DFT results

Calculations on Ptᵢ in beta-trisilicon tetranitride (charge -2, atom: Si with 4 N at 1.77 to 1.85 Å and 1 Pt at 2.47 Å, 2.5 Å from the defect) with DFT-r2SCAN yield a Bader charge of Si (ground state) of 2.97 e and a change in the Bader charge of Si (from the perfect crystal) of -0.11 e.

Calculations on polar orthorhombic HfO₂ whose cation sites are 6.25% La and 6.25% Gd, with 3.12% of the O sites vacant to compensate (stress-free boundary conditions, one quasirandom Hf₂₈La₂Gd₂O₆₂ simulation cell, whole-cell polarization switching that swaps polar and spacer layers) with HSE06 on r2SCAN+rVV10 geometries (remark: not checked against measurements; includes an atom's hop to another site) yield a switching barrier of 59.8 meV per formula unit.

With r2SCAN + defect scattering theory, we obtain for off-center F on the Si site in titanium disilicide (space group Cmcm, no. 63) (Si 4c site with nearest-neighbor Si at 2.51 Å) (remark: not checked against measurements) a residual resistivity in the dilute limit (averaged over directions) of 58.0 μΩ cm per at.%, a residual resistivity in the dilute limit (along a) of 38.2 μΩ cm per at.%, a residual resistivity in the dilute limit (along b) of 104 μΩ cm per at.% and a residual resistivity in the dilute limit (along c) of 31.1 μΩ cm per at.%.

Calculations on an In atom (bonded to 5 O; 2.73 Å from the defect) at interstitial H (charge +1; as a hydroxyl; nearest metals In at 2.6 Å, In at 2.7 Å, In at 2.7 Å, Zn at 2.7 Å and Zn at 3.6 Å) in a-InGaZnO₄ at a low density of 5.24 g/cm³ with DFT-r2SCAN (remark: such values missed their lab check, which had only other elements; a learned potential made the glass) yield a quadrupole coupling C_Q of ¹¹⁵In of 202 MHz and a field-gradient asymmetry η of 0.61.

Calculations on tetragonal P42/nmc Hf₀.₅Zr₀.₅O₂ with Ga substituting 12.5% of the cation sites and charge-compensating vacancies on 3.12% of the O sites (lattice-matched to the polar phase's (001) plane under 0% biaxial strain, own minimum-energy orientation, cation disorder from a single Hf₁₄Zr₁₄Ga₄O₆₂ SQS) with DFT-r2SCAN (remark: the same calculation in r2SCAN+rVV10 missed its lab check; the tetragonal cell is distorted, and is tetragonal only on average) yield a mean static permittivity (at fixed strain) of 26.4, a static permittivity normal to the film (at fixed strain, with its fourfold axis in the film's plane) of 28.3, a lowest principal static permittivity (at fixed strain) of 19.9, a middle principal static permittivity (at fixed strain) of 27.8 and a highest principal static permittivity (at fixed strain) of 31.4.

With optB88-vdW//rev-vdW-DF2, we obtain for the elementary step cyclo[C(CHCH₂)CHCHCHCH]* + O* -> cyclo[C(CHCH)CHCHCHCH]* + OH* on the Ni(111) surface (remark: the same calculation in rev-vdW-DF2 missed its lab check) an activation barrier from the separately adsorbed reactants of 1.27 eV.

With DFT-PBEsol, we obtain for Pca2₁ HfO₂ with 3.12% Pb on cation sites, compensated by vacancies on 1.56% of O sites (stress-free boundary conditions, one quasirandom Hf₃₁PbO₆₃ simulation cell, whole-cell polarization switching that swaps polar and spacer layers) (remark: not checked against measurements; another path to the same state is lower) a switching barrier of 93.3 meV per formula unit.

With PBEsol + Landauer transport, we obtain for Al at the Σ3(112)[1-10] symmetric tilt GB in fcc Ir (substitutional at Ir site, 5.52 solute atoms/nm²) (remark: the same calculation in r2SCAN missed its lab check on pure metals' clean boundaries; may not be converged) a specific resistance added to the clean boundary's of 0.183 fΩ m², a specific resistance of 0.745 fΩ m², a mean electron reflection probability of 60.0 % and a Landauer conductance per area of 0.8051 ×10¹⁵ S/m².

Calculations on CH₂CCH₂ adsorbate on the silicon-terminated (112) face of tetragonal-phase WSi₂ with rev-vdW-DF2 yield a zero-point energy change on adsorption of 0.07 eV, a net Bader charge on the adsorbate of -1.87 e, a work function change on adsorption (one adsorbate per 1.24 nm²) of -0.39 eV and a highest harmonic wavenumber of the adsorbate of 2969 cm-1.

With DFT (LDA), we obtain for anatase TiO2 with 2 Y for Ti and 1 O vacancy in 8 formula units (lowest arrangement found, stress-free, space group P1, the ideal anatase cell's axes a ≤ b, single domain at 0 K and fixed strain) (remark: the same calculation in r2SCAN+rVV10 missed its lab check; the anatase cell is probably only metastable; the anatase cell is partly reconstructed) a permittivity between fields of ±1 MV/cm (along b) of 24.0, a polarization induced by 1 MV/cm (along b, in the stiffer sense) of 1.98 μC/cm², an energy density stored at 1 MV/cm (along b, in the stiffer sense) of 0.97 J/cm³, a polarization induced by 1 MV/cm (along b, in the softer sense) of 2.10 μC/cm² and an energy density stored at 1 MV/cm (along b, in the softer sense) of 1.05 J/cm³.

With PBE0-D3(BJ), we obtain for the gas-phase reaction Se(NEtMe)2 → Se(NEtMe) + NEtMe a Se-N distance to the leaving ligand in the reactant of 1.835 Å, a total Wiberg-Mayer bond order to the leaving ligand of 0.92, a relaxed force constant of the bond that breaks of 262 N/m, a Bader charge on the leaving ligand in the reactant of -0.37 e and an electronic dissociation energy to unrelaxed fragments of 190 kJ/mol.

With ωB97M-V//r2SCAN+rVV10, we obtain for the reaction [C4H12NSi]* + Ru(PhEt)(Et-chd) → [C4H12NSi]Ru(PhEt)* + Et-chd (Ru(PhEt)(Et-chd) = (1-ethyl-1,4-cyclohexadiene)(ethylbenzene)ruthenium) at a full inhibitor layer of bis(dimethylamino)dimethylsilane (bound by SiMe2(NMe2)2 + H* → SiC4H12N* + C2H7N; 0.7 per nm²) on methylated amorphous SiO2 (a model of SiOCH), with 2.8 Si-CH3 and 1.4 OH per nm² (1.45 nm² cell) (remark: not checked against measurements; from a constrained structure, not a true saddle; one patch of a glass that a learned potential made; the slab may have a lower form) a transition-state energy (relative to the separated reactants) of 1.93 eV and an activation barrier (from the adsorbed state) of 2.76 eV.